| Compound | Space group | Case | Method | Remark | Result | experiment |
|---|---|---|---|---|---|---|
| CuMgSm4 | F-43m | - | DFT (r2SCAN) | - | calculated density 6.67 g/cm3; ΔE vs. competing phases 10 meV per atom; DOS at the Fermi level 0.94 per eV per atom | - |
| AlP2 | Pa-3 | - | DFT (r2SCAN) | - | atomic volume 17.6 Å³ per atom | - |
| MnMgPr2O6 | R-3 | - | r2SCAN+U | - | calculated density 6.60 g/cm3; ΔE vs. competing phases -95 meV per atom | - |
| LuK3Br6 | R3 | - | r2SCAN0 | - | calculated energy band gap 6.85 eV | - |
| MgSeO3·6H2O | R3 | - | r2SCAN+rVV10 | - | formation energy per atom -1.23 eV atom⁻¹ | formation enthalpy = -2704.4 kJ/mol for MgSeO3(H2O)6 (298 K) |
| Ga2ZnCuNiGd | Cmcm | - | r2SCAN+rVV10 | the magnetic order is undecided | net magnetic moment μ 1.24 μ_B/atom | - |
| K2C3O7 | C2 | - | DFT-PBEsol | - | net magnetic moment μ 0.00 μ_B/atom | - |
| Ru2BaO7 | C2 | - | DFT (r2SCAN) | - | atomic volume 13.5 Å³ per atom | - |
| PbCdF4 | I41/amd | - | hybrid DFT (HSE06) | - | calculated smallest direct band-gap energy Eg,dir 5.49 eV | - |
| La5C2I9 | P-1 | - | r2SCAN+rVV10 | - | atomic volume 38.0 Å³ per atom | - |
| cubic perovskite thallium manganese chloride | Pm-3m | - | DFT-PBEsol | - | bandwidth W of the frontier d states 2.42 eV; largest hopping integral in the frontier d bands 0.333 eV; variation in orbital energy among the frontier d orbitals 0.71 eV | - |
| MnPbTeO6 | P312 | - | DFT-PBE | - | atomic volume 14.1 Å³ per atom | - |
| Fe2Sc3Al3O12 | Ia-3d | compare: mixture | RPBE | - | Eg (RPBE) 1.16 eV | - |
| Cr2Fe4Ba2O11 | C2 | - | r2SCAN+U | - | calculated energy band gap 2.12 eV | - |
| SiNF | P213 | - | DFT (r2SCAN) | - | calculated energy band gap 4.30 eV | - |
| Tl3LiBr6 | P-3m1 | - | hybrid DFT (HSE06) | - | calculated energy band gap 2.14 eV | - |